Calculated properties

Q: What does optB88-vdW//rev-vdW-DF2 give for the splitting of an adsorbed H$_2$ molecule into 2 H adatoms on Br-precovered Mo(321), Br coverage 7.2 nm⁻² (supercell area of 1.11 nm²) (remark: not checked against measurements)?
A: The ΔE$_{rxn}$ (species adsorbed separately) is -1.25 eV.

Q: What does optB88-vdW//rev-vdW-DF2 give for the step SiH$_4$* + F* → SiH$_3$* + HF* on Rh(111) with a preadsorbed F coverage of 11.9 nm⁻² (supercell area of 1.01 nm²) (remark: not checked against measurements; it may split as it lands; an adsorbed state may be short-lived)?
A: The ΔE$_{rxn}$ (species adsorbed separately) is -1.67 eV.

Task: estimate the r2SCAN+rVV10 result for the etch step (*Si)2(*SiI)SiI → the surface without it + SiI2(g) (SiI2 leaving, with its neighbour's I) on Si(100)-(2×1), with one I on each dimer atom (1.18 nm² cell) (remark: this method missed its lab check on desorption; a ligand bridges two atoms, which the equation doesn't show; for the first to leave a perfect terrace; includes the strain of a crowded layer).
Answer: overall reaction energy to the desorbed products 5.13 eV

Task: estimate the rev-vdW-DF2//r2SCAN+rVV10 result for the reaction O-ZnEt* + O → O-ZnO* + Et (ligand's substitution by a radical; following O-H* + ZnEt2 → O-ZnEt* + C2H6; the grafted Zn is bonded to one O and one OH of the surface) on hydroxylated wurtzite ZnO(0001), with 5.6 bridging OH per nm² (1.08 nm² cell) (remark: not checked against measurements; other bonds change too; the polar slab has an unscreened field).
Answer: ΔE$_{rxn}$ from the separated reactants to the separated products -1.56 eV